| compound | symmetry | system | theory | change in cell volume [%] |
|---|---|---|---|---|
| tetragonal K2TiMoO6 | P4/mmm | at a pressure of 10 GPa | r²SCAN | -4.942 |
| In$_3$P$_2$Sb | No. 119 | pressure: 3 GPa | PBEsol | -4.685 |
| Sn$_3$S$_5$Se | No. 156 | pressure: 1 GPa | PBE+D3(BJ) | -3.072 |
| B$_2$NP | No. 164 | pressure: 2 GPa | rVV10 | -3.943 |
| AuTlAsCl | No. 156 | pressure: 1 GPa | rev-vdW-DF2 | -4.216 |
| Ta$_2$Nb$_2$CN$_3$ | No. 139 | pressure: 10 GPa | r²SCAN | -2.816 |
| MgTe | No. 194 | pressure: 6 GPa | LDA | -10.81 |
| ordered Zr$_{0.75}$Hf$_{0.25}$O$_2$ | No. 123 | pressure: 6 GPa | r²SCAN | -2.179 |
| ordered Ga$_{0.5}$Al$_{0.5}$P | No. 160 | pressure: 6 GPa | PBEsol | -5.949 |
| MoReTe$_4$ | No. 187 | pressure: 1.5 GPa | PBE+D3(BJ) | -3.645 |
| BVSi2 | R3m | at 2 GPa | PBE | -1.429 |
| KLiTa$_2$O$_6$ | No. 155 | pressure: 8 GPa | PBEsol | -5.200 |
| HgBi$_2$TiO$_6$ | No. 99 | pressure: 2 GPa | PBE+D3(BJ) | -2.709 |
| ordered Si$_{0.5}$Ge$_{0.5}$ | No. 156 | pressure: 3 GPa | PBEsol | -3.346 |
| 1T-TiSe$_2$ | No. 164 | pressure: 3 GPa | PBE+D3(BJ) | -5.545 |
| Mo$_2$Si$_5$C$_7$ | No. 160 | pressure: 2 GPa | PBEsol | -0.874 |
| Sn$_3$Si$_4$C$_3$Ge$_4$ | No. 160 | pressure: 6 GPa | r2SCAN+rVV10 | -7.314 |
| Na3SbS3 | R3c | at 2 GPa | PBEsol | -6.494 |
| RuCoSi4 | R-3m | at 2 GPa | PBEsol | -1.037 |
| SnSiNSb | No. 156 | pressure: 6 GPa | rev-vdW-DF2 | -14.01 |
| GaBAsSb | R3m | at 7.5 GPa | LDA | -8.570 |
| GeSi$_5$ | No. 156 | pressure: 2 GPa | PBE | -2.233 |
| CdInAlO$_4$ | No. 160 | pressure: 1.5 GPa | PBE | -1.005 |
| LiMo$_3$S$_6$ | No. 164 | pressure: 1.5 GPa | PBE+D3(BJ) | -2.296 |
| GaBNAs | No. 187 | pressure: 0.5 GPa | r2SCAN+D3(BJ) | -2.521 |
| In3Al3N2As4 | P3m1 | at 1 GPa | PBEsol | -1.277 |
| V$_2$Se$_5$ | No. 139 | pressure: 4 GPa | r²SCAN | -8.398 |
| Fe2PdNi | P3m1 | at 15 GPa | PBEsol | -11.42 |
| Hg2BiCl | R3m | at 0.5 GPa | PBE | -2.646 |
| BaSi$_2$ | No. 191 | pressure: 2 GPa | PBEsol | -3.011 |
| MgLu2O4 | I4/mmm | at 6 GPa | LDA | -2.986 |
| GePb$_2$C$_2$ | No. 160 | pressure: 1.5 GPa | rVV10 | -2.937 |